Calculated properties

formula  space group  case  functional  remark  result
PtPd₃Ni₄  Cm, monoclinic  in the ferromagnetic phase  N12  doubtful: it includes the strain energy of another functional's geometry  enthalpy of formation 0.01 eV atom⁻¹
MgLa₂NiIn  P4/mmm, tetragonal  -  HSE12s  -  calculated E_gap 0.00 eV
beta-CrPO4  Cmcm  spins alternating (001) planes  DFT-PBEsol  -  magnetization M 0.00 μ_B/atom
ScRhInAl₄  P4/mmm, tetragonal  -  DFT (LDA)  -  average volume per atom 17.1 Å^3/atom
Ni₂Cu₄Al₉  P3̄m1, trigonal  at 5 GPa  EAM (force field)  -  average volume per atom 15.1 Å^3/atom
TiAu₄  I4/m, tetragonal  -  HISS  -  average volume per atom 16.8 Å^3/atom
FePt2Ga  I4/mmm  -1% uniaxial strain along [001]  WC  -  magnetization M 0.82 μ_B/atom
MgAl₂GeO₆  R3̄, rhombohedral  -  MACE-MPA-0 (machine-learned potential)  -  lowest zone-centre optic mode frequency (negative when imaginary) 188.8 1/cm
GaTaO₄  Imm2, orthorhombic  -  DFT-PBEsol  -  bulk elastic modulus 213 GPa
SrInAlS₄  P4/nbm, tetragonal  keeping the SrGaAlS₄ lattice  G0W0+BSE  -  refractive index at 589 nm including excitonic effects 2.330
Hf4CoSe8  C2/m  -  DFT-r2SCAN  -  average volume per atom 22.8 Å^3/atom
Mn3Cu2Zn3  Immm  -  DFT-r2SCAN  -  magnetization M 1.42 μ_B/atom